Calculated properties

According to rev-vdW-DF2, SiCl₄ adsorbed on Si-terminated IrSi(011) (axes b < a < c) carrying 5.1 preadsorbed F per nm² (lateral cell area: 1.57 nm²) has a maximum Cl–Si bond distance in the adsorbate of 2.05 angstrom.